r2SCAN gives the (01-15) surface of Ti2CO (R3m) (ending in O over TiC) a work function of 3.36 eV.
r2SCAN predicts that the (0001) surface of Ti6Sn2P (P-62m) (ending in Ti3P over Ti3Sn2) has a work function of 2.71 eV.
r2SCAN predicts that the (100) facet of orthorhombic Ca<sub>3</sub>Au<sub>3</sub>In (Pnma) (outermost layer Au, subsurface In) has a work function of 3.70 eV.
r2SCAN predicts that the (001) surface of YSi (Pnma) (ending in YSi over YSi) has a work function of 3.19 eV.
r2SCAN predicts that the (0001) facet of trigonal Ti<sub>2</sub>Co<sub>3</sub>Ga (P-3m1) (outermost layer half a plane of Co, subsurface Ti) has a work function of 3.52 eV.
r2SCAN predicts that the (111) facet of Heusler Co<sub>2</sub>FeSi (outermost layer Fe, subsurface Co) has a work function of 3.91 eV.
r2SCAN predicts that the (101) facet of orthorhombic Ti<sub>2</sub>Sn<sub>3</sub> (Cmce) (outermost layer 2 Sn, subsurface Ti) has a work function of 4.31 eV.
r2SCAN predicts that the (100) facet of B2 rhodium aluminide (Pm-3m) (outermost layer half a plane of Al, subsurface Rh) has a work function of 4.22 eV.
r2SCAN+rVV10 gives the (10-11) facet of rhombohedral NaZr<sub>2</sub>AsTe<sub>2</sub> (R-3m) (outermost layer Te, subsurface Zr and As) a work function of 5.02 eV.
r2SCAN predicts that the (110) facet of monoclinic molybdenum tetraphosphide (C2/c) (outermost layer 2 P, subsurface P) has a work function of 5.26 eV.
r2SCAN predicts that a Heusler PrAu2In(100) slab (outermost layer a half layer of Au, subsurface PrIn) has a work function of 4.21 eV.
r2SCAN predicts that the (101) facet of orthorhombic ZrNb<sub>2</sub>C<sub>3</sub> (Immm) (outermost layer ZrC, subsurface NbC) has a work function of 2.71 eV.